Computed values

bare Mo(110) slab, reaction Mo(CO)6 → Mo(CO)5* + CO* at a full inhibitor layer of iodoethane (bound by EtI → C2H5* + I*; 2.6 per nm²), less one molecule per cell,, 1.54 nm² periodic slab model
functional: optB88-vdW//r2SCAN+rVV10
remark: not checked against measurements; other bonds change too; the inhibitors move aside, over an unknown barrier
energy of the adsorbed products relative to the separated reactants: -3.27 eV